{"formula": "ordered Hf0.5Zr0.5O2", "sg": "Pc", "case": "N_{O}-Ti_{Hf} associate, polar orthorhombic phase, Hf and Zr in alternate (001) planes, charge +1, at a 3-fold site of O, C1 symmetry, local vibrational mode: the only one, mainly a stretch of O-N", "xc": "r²SCAN", "remark": "may lie within the host's longitudinal optical band", "share of the mode's kinetic energy (on the defect's N)": 0.52, "share of the mode's kinetic energy (on an O 1.50 Å from the defect's N)": 0.35}
{"formula": "intermediate in the gas-phase addition of NH3 to CrO2Cl2 to form Cr(NH2O)(OH)Cl2", "case": "singlet, whose only reacting bonds are the old H-N and the new N-O", "xc": "PW6B95-D3(BJ)//ωB97X-D3(BJ)", "remark": "not checked against measurements; spin-contaminated", "enthalpy at 298 K relative to the separated reactants [kJ/mol]": 17.1}
{"formula": "Ru(0001)-p(2×2)-O (θ = 1/4, hcp sites)", "case": "C atom (bonded to 2 H, N and C; C-N 1.49 Å, C-C 1.52 Å; one of 2 alike) of intact adsorbed SiH2(NEt2)2, at a coverage of 0.57/nm²", "xc": "PBEsol ΔSCF on r2SCAN+rVV10 geometries", "remark": "its lab check passed, but had no case like this; partly dissociated, with a bond stretched by over 18%; at best metastable, as a reacted form is lower; a bond of the surface opens", "core-level C 1s binding energy (from the Fermi level, calibrated to one measured line) [eV]": 285.79}
{"formula": "AlN (10-10) surface, OH:Al = 1:1 and H:N = 1:1 in the top layer, OH on Al and H on N", "case": "reaction O-H* + Si2Cl6 → O-Si(SiCl3)Cl2* + HCl (first ligand exchange; SiCl3 = trichlorosilyl), cell cross-section 0.93 nm² parallel to the surface", "xc": "HSE06-D3(BJ)//r2SCAN+rVV10", "remark": "r2SCAN+rVV10 missed its lab check on barriers; a barrierless path may exist; a lower path may exist", "activation barrier (from the adsorbed state) [eV]": 0.44, "transition-state energy (relative to the separated reactants) [eV]": -0.38, "reverse barrier (from an intermediate) [eV]": 1.17, "overall barrier (largest rise from any state to a later one, desorption included) [eV]": 0.55}
{"formula": "β-Ga2O3", "sg": "C2/m", "case": "Li on Ga's site next to interstitial Li, charge 0, spin 1/2, on the Ga site with 4 O at a mean 1.84 Å, about C1 symmetry, nucleus: Ga with 4 O at 1.82 to 1.86 Å, 3.31 Å from the atom with the most spin", "xc": "PBEsol on HSE06 geometries", "remark": "a lower, rearranged state exists; the isotropic part lacks core polarization", "isotropic ⁶⁹Ga hyperfine coupling a [MHz]": -23.4, "axial ⁶⁹Ga hyperfine coupling b (A∥ = a + 2b) [MHz]": 0.69}
{"formula": "amorphous 1:3:6 indium-gallium-zinc oxide", "case": "Zn atom (bonded to 5 O; 3.51 Å from the defect) at an O vacancy holding one H (charge -1; as H on metal; the missing O was bonded to 1 Ga and 2 Zn; nearest metals Ga at 1.8 Å, Zn at 1.9 Å, Zn at 2.5 Å, Ga at 2.9 Å and Zn at 3.4 Å)", "xc": "LAK on r2SCAN geometries", "remark": "such values missed their lab check; a learned potential made the glass; it may ionize in a larger cell; metals trap two of the electrons, and in HSE06 such forms are almost never as stable as charge +1", "quadrupole coupling C_Q of ⁶⁷Zn [MHz]": 17.9}
{"formula": "adsorbate-free Si(100) with tilted dimers in a p(2×2) arrangement", "case": "band of the Si-Cl stretch of Cl bonded to Si (one mode per cell) at the reacting site after the step HfCl4 → HfCl3* + Cl*, cell covering 1.2 square nanometres", "xc": "PBEsol", "remark": "the product may have lower forms", "harmonic wavenumber [cm-1]": 520}
{"formula": "adsorbate-free Pt(111)", "case": "F atom (bonded to Pt of the surface) of the adsorbed product of the step MoF6 → MoF5* + F*, at a coverage of 0.94/nm²", "xc": "r2SCAN on r2SCAN+rVV10 geometries", "remark": "the program warned about the relaxation's electronic state; the product may have lower forms", "Bader charge of F (ground state) [e]": -0.55, "Bader charge of F (with the core hole, counting its charge) [e]": 0.01, "adsorbate's gain of Bader electrons with the core hole (which overstates the charge transfer)": 0.54}
{"formula": "vapor-phase ligand metathesis of MoHCl4 with SiH4 giving MoH2Cl3 and SiH3Cl", "xc": "transition-state theory with Eckart tunneling on PBE0-D3(BJ)//ωB97X-D3(BJ) (ωB97X-V for some structures)", "remark": "not checked against measurements", "log10 of the rate constant in cm³ molecule⁻¹ s⁻¹ (100 °C, high-pressure limit)": -19.3, "log10 of the rate constant in cm³ molecule⁻¹ s⁻¹ (200 °C, high-pressure limit)": -18.1, "log10 of the rate constant in cm³ molecule⁻¹ s⁻¹ (300 °C, high-pressure limit)": -17.3, "log10 of the rate constant in cm³ molecule⁻¹ s⁻¹ (400 °C, high-pressure limit)": -16.7}
{"formula": "BiSbTe3", "sg": "P2/m", "case": "point defect Mo_{Sb}, ordered alloy, under the most favorable growth conditions for the defect, Δμ_Mo = -0.48 eV and Δμ_Sb = 0 eV relative to the elemental phases", "xc": "r2SCAN+rVV10 with HSE06 band edges", "remark": "an unsure finite-size correction; the defect may not keep this charge in a larger cell; not checked against measurements", "formation energy with Fermi level at valence band top (charge +2) [eV]": 1.47, "formation energy with Fermi level at valence band top (charge +1) [eV]": 1.21}
{"formula": "α-quartz SiO2", "sg": "P3221", "case": "B_{Si}-K_{i} associate, charge +1, spin 1/2, about C1 symmetry, nucleus: Si with 4 O at 1.60 to 1.62 Å, 3.78 Å from the atom with the most spin", "xc": "DD-PBE0 on HSE06 geometries", "net spin on the atom (in its Voronoi cell) [electrons]": 0.000}
{"formula": "GaP", "case": "point defect Nb_{Ga}, charge +1, spin 1/2, about D2d symmetry, nucleus: Nb with 4 P at 2.42 Å, part of the defect and with the most spin", "xc": "DD-PBE0 on HSE06 geometries", "remark": "not checked against measurements", "quadrupole coupling eQVzz/h of ⁹³Nb [MHz]": -45.4}
{"formula": "amorphous In-Ga-Zn oxide (In:Ga:Zn = 2:1:2)", "case": "O atom (bonded to 2 In, 1 Ga and 1 Zn; 3.50 Å from the defect) at an O vacancy holding one H (charge -1; as H on metal; the missing O was bonded to 3 In and 1 Ga; nearest metals Ga at 1.8 Å, In at 2.2 Å, In at 2.4 Å, In at 2.5 Å and Ga at 3.4 Å)", "xc": "r²SCAN", "remark": "such values missed their lab check; a learned potential made the glass; it may ionize in a larger cell; metals trap two of the electrons, and in HSE06 such forms are almost never as stable as charge +1", "quadrupole coupling C_Q of ¹⁷O [MHz]": 1.69, "field-gradient asymmetry η": 0.36}
{"formula": "Os", "sg": "P63/mmc", "case": "Bi diffusing by the vacancy mechanism, on the Os sublattice, in a pair with one Os vacancy", "xc": "RPBE on r2SCAN geometries", "remark": "the same calculation in r2SCAN missed its lab check on differences between solutes", "activation energy of diffusion with equilibrium vacancies [eV]": 5.13, "activation energy of diffusion at a fixed vacancy concentration [eV]": 2.06}
{"formula": "amorphous ternary oxide containing gallium and zinc in a mole ratio of 1 to 1", "case": "Ga atom (bonded to 4 O; 3.91 Å from the defect) at interstitial H (charge -1; as H on metal; nearest metals Zn at 1.6 Å, Ga at 2.1 Å, Ga at 2.4 Å, Zn at 3.0 Å and Zn at 3.1 Å)", "xc": "r²SCAN", "remark": "not checked against measurements; a learned potential made the glass; usually not the lowest form at this charge; without the cell's charged background, about 0.2 eV higher per unit of positive charge; with the core hole its sign may differ", "initial-state Ga 1s binding-energy shift (relative to its element's mean in the defect-free film) [eV]": -0.16, "initial-state Ga 1s binding-energy shift (relative to the same atom without the defect) [eV]": -0.01}
{"formula": "α-As2Te3", "case": "point defect Au_{i}", "xc": "r2SCAN+rVV10", "remark": "this charge state isn't settled", "distance from the Au atom to its nearest neighbour, As (charge +1) [Å]": 2.56, "distance from the Au atom to its nearest neighbour, As (charge -1) [Å]": 2.51}